{"compound": "gaseous NbMe5⁻", "system": "doublet, anion of: pentamethylniobium", "method": "ωB97X-D3(BJ)", "zero-point vibrational energy (ZPVE) [eV]": 4.675}
{"compound": "gaseous NBr3⁺", "system": "doublet, cation of: nitrogen tribromide", "method": "ωB97X-D3(BJ)", "zero-point vibrational energy (ZPVE) [eV]": 0.152}
{"compound": "gaseous BF3(py)⁺", "system": "doublet, in loosely held pieces, cation of: trifluoro(pyridine)boron", "method": "ωB97X-D3(BJ)", "zero-point vibrational energy (ZPVE) [eV]": 2.747}
{"compound": "gaseous TiH2⁻", "system": "quartet, anion of: titanium dihydride", "method": "ωB97X-D3(BJ)", "remark": "a ground state's spin is unsure", "zero-point vibrational energy (ZPVE) [eV]": 0.186}
{"compound": "gaseous TaHF3", "system": "name: trifluorohydridotantalum", "method": "ωB97X-D3(BJ)", "zero-point vibrational energy (ZPVE) [eV]": 0.343, "lowest harmonic vibrational frequency [cm-1]": 147, "maximum harmonic wavenumber ν̃_max [cm-1]": 1952}
{"compound": "gaseous ScCl2⁻", "system": "singlet, anion of: scandium dichloride", "method": "ωB97X-D3(BJ)", "zero-point vibrational energy (ZPVE) [eV]": 0.044}
{"compound": "gaseous TaCl4(dmp)⁻", "system": "doublet, anion of: tetrachloro(3-dimethylaminopropyl)tantalum", "method": "ωB97X-D3(BJ)", "zero-point vibrational energy (ZPVE) [eV]": 4.754}
{"compound": "gaseous ScO(OH)⁻", "system": "doublet, anion of: hydroxooxoscandium", "method": "ωB97X-D3(BJ)", "zero-point vibrational energy (ZPVE) [eV]": 0.398}
{"compound": "gaseous AlH2(SiH3)⁻", "system": "doublet, anion of: dihydrido(silyl)aluminium", "method": "ωB97X-D3(BJ)", "zero-point vibrational energy (ZPVE) [eV]": 0.966, "lowest harmonic vibrational frequency [cm-1]": 142, "maximum harmonic wavenumber ν̃_max [cm-1]": 2117}
{"compound": "gaseous ZnH(NEtMe)", "system": "name: (ethylmethylamido)hydridozinc", "method": "ωB97X-D3(BJ)", "zero-point vibrational energy (ZPVE) [eV]": 3.177}
{"compound": "gaseous SiCl2(OH)", "system": "name: dichloro(hydroxo)silicon", "method": "ωB97X-D3(BJ)", "zero-point vibrational energy (ZPVE) [eV]": 0.474, "lowest harmonic vibrational frequency [cm-1]": 158, "maximum harmonic wavenumber ν̃_max [cm-1]": 3903}
{"compound": "gaseous InS", "system": "name: indium monosulfide", "method": "ωB97X-D3(BJ)", "zero-point vibrational energy (ZPVE) [eV]": 0.023, "harmonic wave number ν̃_harm [cm-1]": 379}